Simulation summary

r2SCAN meta-GGA gives Mn substituting for Si at the Σ5 (310)[001] symmetric tilt grain boundary in fluorite CoSi2 (one solute atom per 0.89 nm²) (remark: not checked against measurements) a segregation energy from a substitutional site in bulk CoSi2 (negative if bound) (most stable site) of -0.99 eV.
DFT (PBEsol) predicts that Cu substituting for Si at the coincidence interface of Si-terminated CoSi2(111) with bcc Ta(110) (one solute atom per 1.22 nm², matched at 5:8 surface cells, rotated by 24.7°, Ta strained by 0.5% and -1.5%) (remark: not checked against measurements; an idealized interface, with no sites tried inside the Ta) has a segregation energy from a substitutional site in bulk CoSi2 (negative if bound) (most stable site) of -0.78 eV.